Q: What does rev-vdW-DF2 give for OH adsorbed on the Al-terminated Ni2Al3(10-11) surface?
A: The net QTAIM charge on the adsorbate is -0.94 e, the adsorption-induced work function shift Δφ for a surface area of 1.21 nm² per adsorbate is -0.14 eV and the highest-frequency harmonic mode of the adsorbate is 3603 cm-1.

Q: What does rev-vdW-DF2 give for SiHI2 adsorbed on Ni/Si-terminated NiSi(111) precovered with 2.6 PF3 per nm² (1.16 nm² cell) (remark: an adsorbed state may be short-lived)?
A: The net QTAIM charge on the adsorbate is -0.15 e, the adsorption-induced work function shift Δφ is -0.13 eV and the highest-frequency harmonic mode of the adsorbate is 2171 cm-1.

Q: What does rev-vdW-DF2 give for Al(CH3)Br on Al-terminated D0₂₃-ZrAl3(110)?
A: The net QTAIM charge on the adsorbate is -0.56 e, the adsorption-induced work function shift Δφ for a surface area of 1.47 nm² per adsorbate is 0.13 eV and the highest-frequency harmonic mode of the adsorbate is 3004 cm-1.

Task: estimate the rev-vdW-DF2 result for PF2 on the Mo/Si-terminated (110) surface of tetragonal MoSi2 (remark: some starts fell apart, so it may be short-lived).
Answer: net QTAIM charge on the adsorbate -0.71 e, adsorption-induced work function shift Δφ for a surface area of 1.25 nm² per adsorbate 0.37 eV and highest-frequency harmonic mode of the adsorbate 758 cm-1

Task: estimate the rev-vdW-DF2 result for CH3OH adsorbed on the Ru(0001) surface precovered with 2.0 × 10^14 CH2CHCHCH2/cm² (1.02 nm² cell).
Answer: net QTAIM charge on the adsorbate -0.05 e, adsorption-induced work function shift Δφ -0.28 eV and highest-frequency harmonic mode of the adsorbate 3214 cm-1

Task: estimate the rev-vdW-DF2 result for SiH3SiH2* on Si-terminated C54-TiSi2(111) precovered by I* at 5.9 nm⁻² (1.36 nm² cell) (remark: the layer rearranges into a higher form than its reference, and a lower one may exist; the layer has a lower arrangement that the search missed).
Answer: net QTAIM charge on the adsorbate 0.11 e, adsorption-induced work function shift Δφ 0.02 eV and highest-frequency harmonic mode of the adsorbate 2200 cm-1

Task: estimate the r2SCAN+rVV10 result for trimethylchlorosilane (TMCS) on a bare (110)-oriented GaSb substrate (coverage 0.63 per nm², intact).
Answer: net atoms-in-molecules (Bader) charge on the adsorbate 0.00 e and vacuum level shift upon adsorption -0.69 eV

Q: What does rev-vdW-DF2 give for TaI5 on C2H5-covered, Al-terminated Al3Ta(110) (C2H5 coverage 5.0 nm⁻²) (1.4 nm² cell)?
A: The net QTAIM charge on the adsorbate is -0.02 e, the adsorption-induced work function shift Δφ is 0.22 eV and the highest-frequency harmonic mode of the adsorbate is 209 cm-1.